## RhAl [Pm-3m], La migration by the vacancy mechanism, on Al's site, paired with a vacancy of Al
DFT-r2SCAN results
Bader charge on La at the saddle point: 1.17 e
La magnetic moment at the saddle point: 0 μB
relaxation volume at the saddle point: 19.6 Å³
shortest La-Rh interatomic distance at the saddle point: 2.67 angstrom
shortest La-Al interatomic distance at the saddle point: 3.06 angstrom

## ZrB2 [P6/mmm], La diffusion via vacancies, on the Zr sublattice, in a pair with one Zr vacancy
DFT-r2SCAN results
lanthanum Bader net charge in the minimum-energy state: 1.26 e
μ(La) in the lowest-energy state: 0 μB
defect-induced volume change upon relaxation, lowest-energy state: 8.1 Å³
minimum La-B distance in the ground state: 2.59 angstrom
minimum La-Zr distance in the ground state: 3.10 angstrom

## hexagonal La2O3, Hf–N defect pair (Hf(La)–N(O)), net charge 0, at the O lattice position having 4 La atoms 2.37 to 2.45 Å away
DFT-r2SCAN results
Bader partial charge q on one lanthanum atom lying 4.6 Å from the defect center: 2.08 e